Al0.75Sc0.25N, layered hexagonal, buckling suppressed by constraint, cation-site dopants Zn (2.08%) and Hf (2.08%), stress-free, one quasi-random Al34Sc12HfZnN48 cell / DFT (LDA) (remark: not checked against measurements) / lattice constant a 3.383 Å / lattice constant c 4.231 Å
In-Ga-Zn oxide (amorphous, 3:2:1 metal atomic ratio), Zn atom (bonded to 4 O; 3.46 Å from the defect) at interstitial H (charge -1; as H on metal; nearest metals Ga at 1.6 Å, Ga at 2.9 Å, In at 3.0 Å, Zn at 3.5 Å and Ga at 3.5 Å) / HSE06 on r²SCAN geometries (remark: such values missed their lab check; a learned potential made the glass; usually not the lowest form at this charge) / quadrupole coupling C_Q of ⁶⁷Zn 33.5 MHz
a 6-atom Pd cluster on β-Si3N4(10-10) with 4.5 NH2 and 4.5 NH per nm², lowest form found, unreacted with the surface / DFT (PBEsol) (remark: the same calculation in r2SCAN+rVV10 missed its lab check; an atom lies within the surface) / energy per atom relative to the bulk metal 1.59 eV / binding energy per atom against free atoms (positive if bound) 2.85 eV / energy to split into adsorbed clusters of 4 and 2 atoms 1.98 eV / energy to split into adsorbed clusters of 3 and 3 atoms 2.48 eV
(Si2Ga)≡N• dangling bond near the Si3N4/polar GaN interfaces, 1.3 Å into the amorphous Si3N4 from interface 1, the Ga face, (0001), of GaN against Si3N4 / hybrid DFT (HSE06) (remark: one site in one model) / net spin moment (charge state -1) 0.00 μB / length of the N atom's shortest bond, to Si (charge state -1) 1.721 Å / intrinsic atomic orbital (IAO) charge of the N atom (charge state -1) -1.02 e
gas-phase dissociative electron attachment e⁻ + SiCl3(OSiMe3) → SiCl3 + OSiMe3⁻ / CCSD(T)//ωB97X-D3(BJ) (remark: not checked against measurements) / thermochemical threshold energy at 0 K 2.96 eV
conversion of surface-bound cyclo[CCHCH(O)CHCH] to cyclo[CCCHCH(O)CH] by O adatoms, with OH* as co-product, on Rh(100) / r²SCAN+rVV10//rev-vdW-DF2 (remark: the same calculation in rev-vdW-DF2 missed its lab check) / activation barrier from the separately adsorbed reactants 1.27 eV
Ta(CH3)3Cl2 adsorbed on the Al-terminated Al3Ta(110) surface pre-covered by 17.2 H nm⁻², 1.4 nm² cell / rev-vdW-DF2 (remark: this method missed its lab check on clean surfaces; the surface itself rearranges; the layer rearranges into a higher form than its reference, and a lower one may exist; the search may have missed a lower arrangement of the layer; may include a further rebuilding of the surface) / adsorption energy (negative if bound) -0.69 eV / change in adsorption energy from the clean surface (positive if weaker) -0.12 eV
Al(hfac)Cl2 adsorbed on Al/Cu-terminated η2-CuAl(001) (axes b < c < a), hfac: hexafluoroacetylacetonate / rev-vdW-DF2 / shortest bond from adsorbate Al to surface Cu 2.69 Å / shortest bond from adsorbate Al to surface Al 2.80 Å / shortest bond from adsorbate Cl to surface Al 2.25 Å / shortest bond from adsorbate O to surface Al 1.84 Å / shortest bond from adsorbate C to surface Al 2.18 Å / longest Al-Cl bond length within the adsorbate 2.56 Å
RhAl [Pm-3m], dissolved Ag, rich limits set by the pure elements or spontaneous vacancies, ignoring other compounds / optB86b-vdW on r²SCAN geometries (remark: the same calculation in r2SCAN missed its lab check; this route is in doubt) / equilibrium activation energy of diffusion by Rh vacancies, from its most stable site (Rh-rich) 7.29 eV / equilibrium activation energy of diffusion by Rh vacancies, from its most stable site (Al-rich) 3.11 eV
bare (0001) surface of θ-TaN ending in an Ta layer, ordered monolayer of the phosphonic acid C12H27O3P (R-PO(OH)2 → RPO3H* + ½ H2, R = dodecyl) / optB88-vdW on rev-vdW-DF2 geometries (remark: not checked against measurements; the uncoated surface has a lower, rebuilt form; a small difference, which magnifies errors; at one density or more, a head's P has sunk onto the metal, so it's no plain phosphonate; at one density or more, a packing with broken molecules is lower, so the layer may not last; at one density or more, a proton has passed between the heads, so the equation gives their average form; at one density or more, a packing that reacted further is lower, so the layer may not last) / reaction energy per added molecule (on going from 3.36 to 3.84 per nm², negative if favourable) -7.6 eV
In-Ga-Zn oxide (amorphous, 1:2:1 metal atomic ratio), In atom (bonded to 6 O; 3.73 Å from the defect) at an O vacancy (charge +2; the missing O was bonded to 1 In and 2 Zn; nearest metals Zn at 2.0 Å, In at 2.0 Å, Zn at 2.1 Å, Ga at 3.5 Å and In at 3.7 Å) / DFT (r2SCAN) (remark: not checked against measurements; a learned potential made the glass; includes a lasting rearrangement of the glass; without the cell's charged background, about 0.2 eV higher per unit of positive charge; with the core hole its sign may differ) / initial-state In 1s binding-energy shift (relative to its element's mean in the defect-free film) 0.03 eV / initial-state In 1s binding-energy shift (relative to the same atom without the defect) 0.46 eV
Al(CH3CH(CH2)CH3)F2 fragment on the aluminum-terminated Ni2Al3(10-11) surface / optB88-vdW//rev-vdW-DF2 (remark: the same calculation in rev-vdW-DF2 missed its lab check on binding energies) / harmonic free energy of adsorption at 10 Pa (200 °C) -1.18 eV / harmonic free energy of adsorption at 10 Pa (300 °C) -0.89 eV / harmonic free energy of adsorption at 10 Pa (400 °C) -0.61 eV
glassy As2Se3, one CO molecule, at one cell's lowest site, centred 3.26 Å from the nearest atom of the undisturbed glass, closest contact O to Se 3.35 Å / rev-vdW-DF2 on r²SCAN+rVV10 geometries (remark: not checked against measurements; a learned potential made the glass) / solution energy (from the free gas, negative if bound) -0.22 eV
monoclinic HfO2 [P21/c], interstitial Ag, charge +2, spin 1/2, about Ci symmetry, nucleus: Ag with 4 O at 2.07 Å and 2 Hf at 2.59 Å, part of the defect and with the most spin / DD-PBE0 on HSE06 geometries (remark: transition-metal guests' couplings missed their lab check; the orbital term is left out, and may be large) / axial ¹⁰⁷Ag hyperfine coupling b (A∥ = a + 2b) 29.5 MHz
hafnon (HfSiO4), Co incorporated on the Hf sublattice, net spin 4 μB at charge -1 and 3 μB at charge -2 / DD-r²SCAN (remark: such values missed their lab check) / emission width at 0 K (electron capture at charge -1) 0.56 eV / emission width at 0 K (hole capture at charge -2) 0.53 eV
Zn-doped SiGe (F-43m, 6.25% of Si sites substituted, 1.5×10²¹ cm⁻³), ordered alloy, periodic array of neutral dopants, at the undoped r2SCAN lattice, no spin-orbit coupling / TASK on r²SCAN geometries (remark: the same calculation in HSE06 missed its lab check) / optical effective mass (undoped host with as many holes in rigid bands) 0.364 m_e / unscreened plasma energy (undoped host with as many holes in rigid bands) 3.33 eV
anatase TiO2 [#141], Ni incorporated on the Ti sublattice, charge -2, spin 1, about D2d symmetry, nucleus: Ni with 6 O at 2.01 to 2.09 Å, part of the defect and with the most spin / PBEsol on HSE06 geometries / net spin on the atom (in its Voronoi cell) 1.530 electrons
ordered In0.25Al0.75P [#215], Br incorporated on the P sublattice, an ordered alloy / hybrid DFT (HSE06) (remark: a further charge may be stable) / highest stable charge 2 e / lowest stable charge 0.00 e
Pd2Al3 [P-3m1], free-standing 0.52 nm thick (0001) film, 5 atomic layers, both faces Al-terminated and cut 1.02 Å above the next Pd layer, 300 K, current along [1-100] / PBEsol + non-self-consistent spin-orbit coupling on rescaled r²SCAN geometries (remark: not checked against measurements) / ballistic conductance per width (Fermi level shifted by -0.2 eV) 5.62 G₀/nm / ballistic conductance per width (Fermi level shifted by -0.1 eV) 5.29 G₀/nm / ballistic conductance per width (Fermi level shifted by +0.1 eV) 4.03 G₀/nm / ballistic conductance per width (Fermi level shifted by +0.2 eV) 3.59 G₀/nm
2×1-reconstructed Si(100) surface with each dimer atom capped by a single hydrogen atom, reaction Si-H* + Si3H8 → Si-SiH2(SiH3)* + SiH4 (ligand exchange on a hydrogen-ended surface), 1.18 nm² cell / transition-state theory on HSE06-D3(BJ)//r²SCAN+rVV10 with a CCSD(T) cluster correction (remark: not checked against measurements) / log10 of the rate constant of crossing the barrier in s⁻¹ (from the adsorbed state, 300 °C) -10.6 / log10 of the rate constant of crossing the barrier in s⁻¹ (from the adsorbed state, 400 °C) -7.3
monoclinic (P21/c) HfO2 where Sc occupies 3.12% of the cation sites and H occupies 1.56% of the anion sites, stress-free, one quasi-random Hf31ScO63H cell / DFT (PBEsol) (remark: not checked against measurements) / energy relative to the polar Pca21 phase -62.5 meV per formula unit
low-density amorphous InGaZnO4 (5.53 g/cm³), O atom (bonded to 1 In and 2 Ga; 3.21 Å from the defect) at interstitial H (charge +1; as a hydroxyl; nearest metals In at 2.7 Å, In at 2.8 Å, In at 3.0 Å, Ga at 3.2 Å and Ga at 3.3 Å) / LAK on r²SCAN geometries (remark: such values missed their lab check; a learned potential made the glass; includes a lasting rearrangement of the glass) / quadrupole coupling C_Q of ¹⁷O 4.85 MHz
reaction Ti(NH3)Cp2* → Ti(NH2)Cp2* + H* on N/Ti-terminated TiN(100) / RPBE//rev-vdW-DF2 (remark: the barrier may be far too high, as the path may not begin at the reactant's lowest pose) / activation barrier from the adsorbed reactant 0.72 eV
C [#227], substitutional Ir impurity, charge 0, spin 1/2, about C3v symmetry / hybrid DFT (HSE06) / net spin on all the C atoms 0.70 electrons / net spin on all the Ir atoms 0.30 electrons
bare C54-TiSi2(001), C atom (in C9H17N2Zr; bonded to H, 2 C and Zr; one of 5 alike) of reacted ZrCp(NMe2)3 (split into C9H17N2Zr (on Si and Ti) and C2H6N (on Ti)), coverage 0.64 per nm² / r²SCAN ΔSCF on r²SCAN+rVV10 geometries (remark: not checked against measurements; the thin slab distorts; the surface is metastable, as it has a lower form; other products may be lower; a charge-transfer final state, so the main line may lie higher) / core-level C 1s binding-energy shift (relative to C bonded to H, 2 C and Zr in gaseous ZrCp(NMe2)3, after adding the adsorbate-free surface's work function) -1.18 eV / final-state (screening) part of the C 1s shift (relative to C bonded to H, 2 C and Zr in gaseous ZrCp(NMe2)3, after adding the adsorbate-free surface's work function) -1.73 eV
GeTe [R3m], polar rhombohedral structure, in compression along [0001], other stresses relaxed / DFT (r2SCAN) (remark: past the first instability in r2SCAN) / volume change (at 8% compressive strain) -5.2 % / volume change (at 10% compressive strain) -6.3 % / volume change (at 12% compressive strain) -7.3 % / volume change (at 14% compressive strain) -8.3 % / volume change (at 16% compressive strain) -9.0 % / volume change (at 18% compressive strain) -9.5 %
gaseous NbF4(NHtBu)⁻, doublet, anion of: (tert-butylamido)tetrafluoroniobium / ωB97X-D3(BJ) / zero-point energy 3.976 eV
a-Al2O3/a-SiO2 stack, Si atom (bonded to 1 H at 1.46 Å and 3 O at 1.59 to 1.69 Å; bonded to the added H; 0.1 Å into the amorphous Al2O3 from the interface) at an O vacancy with added 2 H (charge +2; 0.4 Å into the amorphous Al2O3 from the interface) in a stack / HSE06 ΔSCF (remark: atoms' shifts narrowly missed their lab check; one small model of the interface; includes a wider rearrangement of the stack; the frozen core made Si's shifts 12% too large in test molecules; includes this model's interface dipole) / core-level Si 2p binding-energy shift (relative to the mean line inside the amorphous SiO2 without the defect) 0.37 eV
GaN, Cd incorporated on the Ga sublattice, charge 0, spin 1/2, about Cs symmetry, nucleus: Cd with 4 N at 2.14 to 2.26 Å, part of the defect, 2.26 Å from the atom with the most spin / PBEsol on HSE06 geometries (remark: the isotropic part lacks core polarization) / isotropic ¹¹¹Cd hyperfine coupling a 126 MHz / axial ¹¹¹Cd hyperfine coupling b (A∥ = a + 2b) -26.7 MHz
InN, Zr incorporated on the In sublattice, charge +1 / DFT (r2SCAN) / on-site force constant of Zr (softest direction) 21.6 eV/Å² / on-site force constant of Zr (intermediate direction) 23.7 eV/Å² / on-site force constant of Zr (stiffest direction) 23.7 eV/Å²
α-cristobalite SiO2(101) with 4.9 single silanols per nm², band of the Si-O stretch of OH bonded to Si (mixed with the bend of OH bonded to Si; motion of the slab's own bonds; 6 modes per cell) at the reacting site before the step O-SiMe3* + Si2Cl6 → O-Si(SiCl3)Cl2* + SiMe3Cl (earlier: SiMe3(NMe2) binds at O-H and loses NMe2 as HNMe2; SiCl3 = trichlorosilyl), 1.6 nm² cell / rev-vdW-DF2 (remark: such values missed their lab check in r2SCAN+rVV10) / harmonic wavenumber (intensity-weighted mean) 893 cm-1
hydrogen interstitial defect in a-In-Zn-O, In/Zn = 1/5, 150-atom sample no. 6 / r²SCAN + transition-state theory (remark: a learned potential made the glass; the activation energy is too high, to judge by measurements) / log10 of the defect's diffusivity in cm²/s (charge +1, at 100 °C) -13.7 / log10 of the defect's diffusivity in cm²/s (charge +1, at 200 °C) -11.3 / log10 of the defect's diffusivity in cm²/s (charge +1, at 300 °C) -9.7 / log10 of the defect's diffusivity in cm²/s (charge +1, at 400 °C) -8.5